ZrGeSi₂O₈ in P1, #1 | AM05 (remark: doubtful: it includes the strain energy of another functional's geometry) | ΔE relative to the C2 ordered structure (100% unlike pairs): -1.287 meV/atom
ZnSn3Te4 in Pm-3m | SevenNet-0 (machine-learned potential) (remark: without LO-TO splitting) | highest-frequency Γ mode without LO–TO splitting: 77 1/cm